Computed values

- F (C2/m, monoclinic): optB86b-vdW (remark: without LO-TO splitting) maximum zone-center phonon frequency (no LO-TO splitting) 963 cm^-1
- HIrSSe (R3m, rhombohedral): GGA-PBEsol lowest optical-branch frequency at the BZ center (negative for an imaginary mode) 217.1 cm^-1, mean electronic dielectric constant ε_∞ 9.186, directionally averaged long-wavelength refractive index 3.031
- intermetallic ScLaPt2Al2 (P-3m1, trigonal), at 12 GPa: MACE-MPA-0 (machine-learned potential) average volume per atom 18.2 Å3/atom
- MoAu5 (Cmmm): AM05 (remark: not the ground state; doubtful: it includes the strain energy of another functional's geometry) heat of formation 0.28 eV atom⁻¹
- ordered Ta0.5Nb0.5Bi (Pmm2, orthorhombic): r2SCAN+SOC average volume per atom 22.9 Å3/atom
- Ca2Ti2SnSiO10 (C2): GGA-PBEsol (remark: doubtful: the cell and its end members may not have kept one structure) ΔE_mix vs. C2/c CaTiSiO5 and C2/c CaTiSnO5 11.93 meV per atom
- intermetallic TaCo2Al (P4/mmm, tetragonal): PET-OMat-S (machine-learned potential) lowest optical-branch frequency at the BZ center (negative for an imaginary mode) 137.8 cm^-1
- intermetallic Mg2Zr2Al (I4/mmm, tetragonal): r²SCAN average volume per atom 21.1 Å3/atom
- CGeSi4 (Cm, monoclinic): PET-OMAD-S (machine-learned potential) lowest optical-branch frequency at the BZ center (negative for an imaginary mode) 119.8 cm^-1
- lithium copper gallium selenide (LiCuGa2Se4) (I-42m, tetragonal): LDA heat of formation -0.66 eV atom⁻¹
- Lu2PbF2 (R-3m): HSE06+D3(BJ) calculated bandgap 0.00 eV
- intermetallic Ta2Nb7 (C2/m, monoclinic), +2% biaxial strain in the (100) plane, other dimensions held: HSE12s mean density of states in a window of roughly ±0.2 eV centred on E_F 1.259 states/eV per atom, strain-induced change in total energy 17.40 meV per atom, avg. in-plane stress (+ = tension) 7.348 GPa
- BeZnSi2Sb2P2 (C2): PET-OMat-S (machine-learned potential) heat of formation -0.07 eV atom⁻¹
- BSbSi2 (I-42d, tetragonal): GGA-PBEsol mean density of states in a window of roughly ±0.2 eV centred on E_F 0.092 states/eV per atom, Hill-averaged shear modulus G_H 64.13 GPa, polycrystalline Young's modulus (Hill) 157.6 GPa, C11 168.3 GPa, C12 59.41 GPa, C13 66.20 GPa
- Au4Ca2GaIn2Zn (C222, orthorhombic): MACE-MPA-0 (machine-learned potential) average volume per atom 22.6 Å3/atom
- CaCdSi (P4/nmm): r²SCAN lattice parameter along the a axis 4.372 Å, unit cell dimension c 7.281 Å, crystal density 4.309 g/cm³, ⟨d_NN⟩ 2.894 Å, mean Si–neighbor distance (9 nearest neighbors) 2.996 Å